Computed values

According to r²SCAN, the (-131) surface plane of triclinic Dy15O25Tl [P1] has a surface energy of 1.05 J/m2.

At the GGA-PBEsol level, the (20-23) surface of Mg2Cu3Be [P63/mmc] shows a surface energy of 1.62 J/m2.

According to r²SCAN, the (110) surface of Au2SiO3 [P41] has a surface energy of 0.81 J/m2.

According to r²SCAN, the (30-2) surface plane of monoclinic O13Sn5ZnZr [C2/m] has a surface energy of 1.12 J/m2.